DFT results

2H-CuAlO2 (P63/mmc), Mn substituting for Cu, 1 in 8 by r2SCAN meta-GGA -> total spin moment m<sub>s</sub> of the cell 4 μ_B, maximum site-projected spin moment 3.549 μ_B
CsLaPbF6 (P3), neutral Li interstitial, 27-atom cell by r2SCAN+rVV10 -> total spin moment m<sub>s</sub> of the cell 1 μ_B, maximum site-projected spin moment 0.125 μ_B
Cs<sub>2</sub>HfBrI<sub>5</sub> (I4mm), Te dopant on a Br site, 1-in-4 replacement by r2SCAN meta-GGA -> total spin moment m<sub>s</sub> of the cell 1 μ_B, maximum site-projected spin moment 0.467 μ_B
ordered MoS<sub>1.75</sub>Te<sub>0.25</sub> (P3m1), neutral vacancy on the Mo sublattice (site 4 of 4), 36-atom supercell by r2SCAN meta-GGA (remark: doubtful) -> total spin moment m<sub>s</sub> of the cell 0.320 μ_B, maximum site-projected spin moment 0.085 μ_B
delafossite CuGaO2 (R-3m), Mo substituting for Ga, 25% Mo by LDA+U -> total spin moment m<sub>s</sub> of the cell 2.984 μ_B, maximum site-projected spin moment 2.250 μ_B
tetragonal silver indium sulfide, Ti dopant on an In site, 1-in-10 replacement by DFT-LDA (remark: doubtful: the moment doesn't fit the electron count, so bands are partly filled on this k-mesh) -> total spin moment m<sub>s</sub> of the cell 0.750 μ_B, maximum site-projected spin moment 0.553 μ_B
Zn3S2Se (P31m), Sb substituting for Zn (next to 4 S), 5.56% Sb by DFT (PBEsol) -> total spin moment m<sub>s</sub> of the cell 0.994 μ_B, maximum site-projected spin moment 0.259 μ_B
Tl2PbZrS4 (C2/c), neutral Zr-on-Pb antisite, 32-atom cell by DFT (PBEsol) (remark: doubtful: the moment doesn't fit the electron count, so bands are partly filled on this k-mesh) -> total spin moment m<sub>s</sub> of the cell 1.881 μ_B, maximum site-projected spin moment 0.435 μ_B
ordered Sn<sub>0.25</sub>Ge<sub>0.75</sub>O<sub>2</sub> (Pmmm), Al dopant on a Ge site (site 3 of 3), 1-in-9 replacement by DFT (PBEsol) (remark: doubtful) -> total spin moment m<sub>s</sub> of the cell 0.134 μ_B, maximum site-projected spin moment 0.017 μ_B
FrRbMnF<sub>5</sub> (Pmmm), Co dopant on a Mn site, 1-in-4 replacement by r2SCAN+rVV10 -> total spin moment m<sub>s</sub> of the cell 0.000 μ_B, maximum site-projected spin moment 3.408 μ_B
BaZrO3 (I4/mcm), C substituting for O (6-fold site), 16.7% C by DFT (PBEsol) -> total spin moment m<sub>s</sub> of the cell 2 μ_B, maximum site-projected spin moment 0.723 μ_B
Li<sub>17</sub>CoO<sub>18</sub> (C2), middle pair by r2SCAN meta-GGA -> total spin moment m<sub>s</sub> of the cell 8 μ_B, maximum site-projected spin moment 2.638 μ_B
gamma-tellurium dioxide, As dopant on an O site (next to 1 Te), 1-in-16 replacement by r2SCAN meta-GGA -> total spin moment m<sub>s</sub> of the cell 1 μ_B, maximum site-projected spin moment 0.499 μ_B
zinc-blende CdS (F-43m), Fe substituting for Cd, 1 in 16 by DFT (PBEsol) -> total spin moment m<sub>s</sub> of the cell 4.075 μ_B, maximum site-projected spin moment 3.249 μ_B
calcium metasilicate-walstromite, Bi dopant on a Ca site (site 1 of 3), 1-in-6 replacement by DFT-LDA -> total spin moment m<sub>s</sub> of the cell 1 μ_B, maximum site-projected spin moment 0.588 μ_B
Li7TaO6 (R3), Mn substituting for Li (site 1 of 3), 1 in 14 by AM05 -> total spin moment m<sub>s</sub> of the cell 4 μ_B, maximum site-projected spin moment 4.209 μ_B
zinc-blende magnesium selenide, Cr dopant on a Mg site, 6.25% Cr doping by DFT (PBEsol) -> total spin moment m<sub>s</sub> of the cell 4.001 μ_B, maximum site-projected spin moment 3.497 μ_B
lithium cyanide (LiCN) (Pnma), Mg dopant on a Li site, 1-in-16 replacement by r2SCAN meta-GGA -> total spin moment m<sub>s</sub> of the cell 1 μ_B, maximum site-projected spin moment 0.053 μ_B
chalcopyrite cadmium germanium phosphide (I-42d), Fe dopant on a Cd site, 1-in-8 replacement by r2SCAN meta-GGA -> total spin moment m<sub>s</sub> of the cell 4 μ_B, maximum site-projected spin moment 3.274 μ_B
Rb<sub>2</sub>NaMnO<sub>4</sub> (P2<sub>1</sub>/m), N dopant on an O site (site 1 of 3), 1-in-16 replacement by r2SCAN meta-GGA -> total spin moment m<sub>s</sub> of the cell 7 μ_B, maximum site-projected spin moment 1.547 μ_B
KSb<sub>4</sub>F<sub>13</sub> (I-4), neutral vacancy on the F sublattice (site 3 of 4), 36-atom supercell by r2SCAN meta-GGA -> total spin moment m<sub>s</sub> of the cell 1 μ_B, maximum site-projected spin moment 0.141 μ_B
K<sub>3</sub>TaSeTe<sub>3</sub> (R3m), neutral Ta-on-Te antisite defect, 32-atom supercell by DFT (PBEsol) -> total spin moment m<sub>s</sub> of the cell 3 μ_B, maximum site-projected spin moment 1.013 μ_B
half-Heusler TiPtGe (F-43m), Be substituting for Pt, 1 in 8 by r2SCAN meta-GGA -> total spin moment m<sub>s</sub> of the cell 2 μ_B, maximum site-projected spin moment 0.327 μ_B
KNaPb2Br6 (R3), neutral Pb vacancy (site 2 of 2), 30-atom cell by DFT (PBEsol) (remark: doubtful) -> total spin moment m<sub>s</sub> of the cell 0.186 μ_B, maximum site-projected spin moment 0.035 μ_B